Computed values

| Formula | Symmetry | System | Functional | Electron affinity [eV] |
|---|---|---|---|---|
| SiGe | Pnnm | (100) surface, 11.1 Å film, hydrogen-capped | rMS-RPBEl | 3.39 |
| tetragonal ordered Ga0.2Al0.8N | I-4 | (100) face, 3.5 Å film | PBEsol+D3(BJ) | 4.89 |
| tetragonal sodium chromate | I-42m | (100) face, 13.8 Å film | WC | 3.64 |
| tetragonal Al2AsBP2 | I-4m2 | (100) face, 7.3 Å film | r²SCAN+D4+SOC | 4.75 |